We ran r2SCAN meta-GGA on Pd26Al27 (space group Pm-3m) and found that its formation enthalpy is -0.88 eV per atom.